## HfO2 (space group Pca21), interstitial As
HSE06 results
transition level above valence band (+5/+3): 2.02 eV
transition level below conduction band (+5/+3): 4.07 eV
transition level above valence band (+3/+1): 3.04 eV
transition level below conduction band (+3/+1): 3.04 eV
transition level above valence band (+1/-1): 3.71 eV
transition level below conduction band (+1/-1): 2.37 eV

## tetragonal LaO4V, point defect La_{i}
HSE06 results
transition level above valence band (+3/+2): 2.72 eV
transition level below conduction band (+3/+2): 1.87 eV

## Ge2Ni3Sr (space group P63/mmc, no. 194), (10-10)-oriented surface, terminated by half a plane of SrNi over NiGe
r2SCAN results
work function: 3.2 eV

## As2Se3 (space group P-1, no. 2), point defect As_{i}
r²SCAN+rVV10 with HSE06 band edges results
unpaired electrons (charge +1): 0.00
unpaired electrons (charge 0): 1
unpaired electrons (charge -1): 0.00